compound & symmetry & system & method & result \\
\hline
Ba4Mg3Zn & P4/mmm & +2.4% biaxial strain in the (001) plane, other dimensions held & r2SCAN+SOC & D(E) averaged from about 0.2 eV below to about 0.2 eV above E_F 0.824 states/eV per atom; ΔE vs. the undeformed cell 5.445 meV atom⁻¹; mean in-plane normal stress in the tension-positive convention 0.849 GPa \\
In4AlPSb4 & R3m & - & r²SCAN & D(E) averaged from about 0.2 eV below to about 0.2 eV above E_F 0.037 states/eV per atom \\
GeH4 & Cmcm & - & r²SCAN & D(E) averaged from about 0.2 eV below to about 0.2 eV above E_F 0.126 states/eV per atom \\
cubic Fe₃In & Pm3̄n, cubic & - & r2SCAN+rVV10 & D(E) averaged from about 0.2 eV below to about 0.2 eV above E_F 0.623 states/eV per atom; DOS spin polarization near E_F -34.97 %; largest atomic spin magnetic moment 2.806 μB \\